The band of the bend of OH bonded to Si (mixed with the bend of CH bonded to two C and Hf; Si-O stretch of O bonded to Hf and Si; the higher in wavenumber of 2 such; one mode per cell) at the reacting site after the step O-H* + Hf(MeCp)2Me(OMe) → O-Hf(MeCp)2(OMe)* + CH4 on α-cristobalite SiO2(101) surface with 4.9 single silanol groups per nm² (supercell cross-section 1.6 nm²) was studied in DFT (PBEsol) (remark: not checked against measurements; another conformer than in r2SCAN+rVV10; the product may have lower forms), where its IR intensity per cell with the field normal to the surface equals 45 km/mol.